Calculated properties

Within GGA-PBE, a neutral vacancy on the N sublattice (site 1 of 3) in HfZrTiN$_{3}$ [Imm2] (30-atom cell) is found to have a density of states N(E) averaged over approximately E$_{F}$ ± 0.4 eV of 0.422 states/eV per atom.

A neutral vacancy on the Nb sublattice in VNbCN [P3m1] (under -1.5% of biaxial strain in the (0001) plane, 36-atom cell) was studied in r²SCAN, where its density of states N(E) averaged over approximately E$_{F}$ ± 0.4 eV equals 0.422 states/eV per atom.